formula, symmetry, method, bulk modulus K [GPa], experiment
monoclinic InIr2Ca2Ge3, Cm, DFT-r2SCAN, 78, -
orthorhombic Mo6WV5, Immm, DFT-r2SCAN, 249, -
orthorhombic Sn3IrV12, Pmmm, DFT-r2SCAN, 140, -
orthorhombic Al2GaZr2, Fdd2, DFT-r2SCAN, 116, -
titanium nitride, -, DFT-r2SCAN, 298, bulk modulus = 277 GPa
cubic Cu4PdCa, F-43m, DFT-r2SCAN, 113, -
Ti2GeC MAX phase, -, DFT-r2SCAN, 166, bulk modulus = 211 GPa (MAX phase)
orthorhombic Co6OF11, Amm2, r2SCAN+U, 118, -
La4Ge2Sb, I-42d, DFT-r2SCAN, 52, -
orthorhombic silver sulfide, Cmcm, DFT-r2SCAN, 35, -
Cu5Al3, Cmmm, DFT-r2SCAN, 144, -
Co(PF6)2, P-1, r2SCAN+U+rVV10, 30, -
tetragonal ZnNi2CoN, P4/mmm, DFT-r2SCAN, 210, -
orthorhombic Ir3Rh3Zr2, Pmmm, DFT-r2SCAN, 259, -
tetragonal Ga3AgPd4Ca2, P-4m2, DFT-r2SCAN, 95, -
La3Ir7Zn2, R-3m, DFT-r2SCAN, 183, -